Simulation summary

crystal  case  method  remark  result
reaction MoCp(CO)3* → MoCp(CO)2* + CO* on Mo(110)  -  rev-vdW-DF2  this method missed its lab check  intrinsic activation energy of the surface step, from the adsorbed reactant 0.48 eV
reaction Ru(cymene)(tmm)* → Ru(cyclo[C(C(CH3)2)CHCHC(CH3)CHCH])(tmm)* + H* on Ru(0001)  cymene: p-cymene, tmm: trimethylenemethane  rev-vdW-DF2  this method missed its lab check  intrinsic activation energy of the surface step, from the adsorbed reactant 0.20 eV; apparent activation energy relative to the gas-phase reactant -1.60 eV